LAK on r²SCAN geometries predicts that a Ga atom (bonded to 5 O; 3.26 Å from the defect) at interstitial H (charge -1; as a hydroxyl; nearest metals Zn at 2.4 Å, Ga at 2.5 Å, In at 2.6 Å, In at 2.7 Å and Zn at 3.0 Å) in amorphous phase of InGaZnO4 (3 K/ps quench) (remark: such values missed their lab check; a learned potential made the glass; it may ionize in a larger cell; metals trap two of the electrons, and in HSE06 such forms are almost never as stable as charge +1; includes a lasting rearrangement of the glass) has a quadrupole coupling C_Q of ⁷¹Ga of -19.7 MHz.